Calculated properties

## Fe$_2$MnPd (#225)
r2SCAN results
magnetic moment per atom: 2.5 Bohr magnetons per atom

## Zr$_2$VS$_4$Se$_2$ (#156)
HSE06+D3(BJ) results
magnetic moment per atom: 0.1 Bohr magnetons per atom

## LiRuBi$_2$O$_6$ (#146)
PBEsol results
remark: not the ground state
magnetic moment per atom: 0.3 Bohr magnetons per atom

## double perovskite barium manganese tungstate (#225)
vdW-DF-cx results
remark: not the ground state
magnetic moment per atom: 0.5 Bohr magnetons per atom

## RbCrSe2 (R-3m), spins parallel
PBEsol results
magnetic moment per atom: 0.8 Bohr magnetons per atom

## UCo$_5$Si$_3$ (#123), +0.75% biaxial strain in the (001) plane
HSE06 results
magnetic moment per atom: 0.8 Bohr magnetons per atom

## Y$_3$Fe$_2$Co$_6$Ni (#166)
MS-PBEl results
magnetic moment per atom: 1.1 Bohr magnetons per atom

## TaMnNi$_6$ (#123)
PBEsol results
magnetic moment per atom: 0.5 Bohr magnetons per atom

## Ti$_2$Ag (#65)
PBEsol results
magnetic moment per atom: 0.2 Bohr magnetons per atom

## TiCo (Pm-3m), -3.6% uniaxial strain along [111], other dimensions held
LDA (VWN) results
remark: doubtful
magnetic moment per atom: 0.0 Bohr magnetons per atom

## MgCu$_2$ZnO$_4$ (#25)
LDA (VWN) results
magnetic moment per atom: 0.0 Bohr magnetons per atom

## Rb2RuF6 (No. 164), same cell size and shape as Cs2RuF6
mBEEF results
magnetic moment per atom: 0.2 Bohr magnetons per atom